RbPb2Cl5 (P21/c): theory against experiment

Band gap: calculated: r²SCAN+D3 4.07 eV; PBE0 5.34 eV; DFT-LDA 3.42 eV; LC-ωPBE, on the r²SCAN+rVV10 structure 9.44 eV; HISS, on the r²SCAN+rVV10 structure 4.99 eV; r²SCAN+D4 4.07 eV; HSE06, on the r²SCAN+rVV10 structure 4.59 eV; optB88-vdW 3.58 eV; r2SCAN meta-GGA 4.08 eV; DFT (PBE) 3.64 eV; r²SCANh 4.69 eV; HSE06 hybrid DFT 4.63 eV; DFT (PBEsol) 3.52 eV; r²SCAN+rVV10, corrected for spin-orbit coupling 3.42 eV | expt.: 4.83 eV (monoclinic)